Nb2AlC MAX phase (space group P63/mmc) was studied in r²SCAN, where its cell parameter a equals 3.104 angstrom and its unit cell dimension c equals 13.95 angstrom. In the lab, Nb2AlC (P63/mmc) shows a = 3.107, c = 13.888 Å (polycrystal, aluminium-poor samples).

Ge2SeTe (space group P2_1/m) was studied in rev-vdW-DF2, where its cell parameter a equals 4.273 angstrom, its unit cell dimension b equals 4.093 angstrom, its unit cell dimension c equals 11.80 angstrom, its mass density equals 5.705 g/cm^3, its average nearest-neighbor distance equals 2.685 angstrom and its lattice angle β of the conventional cell equals 97.26 deg.

Within PBEsol, LuScTi2O7 (space group C2) is found to have a cell parameter a of 6.452 angstrom, a unit cell dimension b of 9.043 angstrom, a unit cell dimension c of 5.187 angstrom and a lattice angle β of the conventional cell of 100.3 deg.

Within r²SCAN, Sn2GeSeTe2 (space group P3m1) is found to have a cell parameter a of 4.298 angstrom, a unit cell dimension c of 11.14 angstrom, a mass density of 6.002 g/cm^3, an average nearest-neighbor distance of 2.905 angstrom and a minimum atomic pair distance r_min of 2.850 angstrom.

Within PBE, N substituting for O (6-fold site) in Sr2GaTaO6 (space group I4/m) (1 in 24) is found to have a cell parameter a of 5.636 angstrom, a unit cell dimension c of 8.022 angstrom, an average bond length at the dopant site (2 nearest neighbors) of 1.994 angstrom and a relative change in mean atomic volume of 0.548 %.

A (001)-cut slab of PdAu2 (~12 Å thick) was studied in PBE, where its cell parameter a equals 2.935 angstrom, its average nearest-neighbor distance equals 2.827 angstrom and its thickness excluding van der Waals radii equals 9.750 angstrom.

Within PBE, B1 niobium(IV) carbide is found to have a cell parameter a of 4.485 angstrom, a mass density of 7.724 g/cm^3, an average nearest-neighbor distance of 2.243 angstrom and a minimum atomic pair distance r_min of 2.243 angstrom. In experiments on it, a = 4.47 Å (fcc, 298 K) and the density is 7.8 g/cm³ (fcc, pyrolytic deposit).

Within r²SCAN, Sn(In) in zinc-blende indium bismuthide (on 1 of 16 sublattice sites) is found to have a cell parameter a of 6.776 angstrom, an average bond length at the dopant site (4 nearest neighbors) of 2.961 angstrom and a relative change in mean atomic volume of 0.815 %.

Within PBE, Mn(Fe) (next to 8 Fe) in D03 triiron aluminide (on 1 of 24 sublattice sites) is found to have a cell parameter a of 5.737 angstrom, an average bond length at the dopant site (8 nearest neighbors) of 2.482 angstrom and a relative change in mean atomic volume of -0.079 %.

BZO (space group Cmmm) ((110) biaxial strain, ε∥ = +0.8%) was studied in PBE, where its cell parameter a equals 5.954 angstrom, its unit cell dimension b equals 6.027 angstrom and its unit cell dimension c equals 4.262 angstrom.

HfZr3O8 (space group Pmm2) was studied in PBEsol, where its cell parameter a equals 3.578 angstrom, its unit cell dimension b equals 7.154 angstrom and its unit cell dimension c equals 5.163 angstrom.

spinel tricobalt tetrasulfide was studied in PBE, where its cell parameter a equals 9.292 angstrom. When it is measured, a = 9.401 Å (linnaeite, spinel type, 298 K, X-ray diffraction).

Pt2GeSi (space group Pmc2_1) was studied in PBE, where its cell parameter a equals 3.700 angstrom, its unit cell dimension b equals 6.083 angstrom, its unit cell dimension c equals 5.744 angstrom, its mass density equals 12.61 g/cm^3, its average nearest-neighbor distance equals 2.449 angstrom and its mean Pt–neighbor distance (10 nearest neighbors) equals 2.739 angstrom.

Fe(Co) (site 2 of 7) in Rh3Co7 (space group P3m1) (4.76% Fe-doped) was studied in r²SCAN, where its cell parameter a equals 2.588 angstrom, its unit cell dimension c equals 20.54 angstrom, its average bond length at the dopant site (12 nearest neighbors) equals 2.538 angstrom and its relative change in mean atomic volume equals 0.230 %.

Within PBE, CoCuAl (space group I4mm) is found to have a cell parameter a of 2.868 angstrom, a unit cell dimension c of 8.742 angstrom, a mass density of 6.904 g/cm^3, an average nearest-neighbor distance of 2.458 angstrom and a minimum atomic pair distance r_min of 2.427 angstrom.

Within PBEsol, CeIr2P2 (space group P4/nmm) is found to have a cell parameter a of 4.113 angstrom, a unit cell dimension c of 9.533 angstrom, a mass density of 12.08 g/cm^3, an average nearest-neighbor distance of 2.508 angstrom and a minimum atomic pair distance r_min of 2.329 angstrom.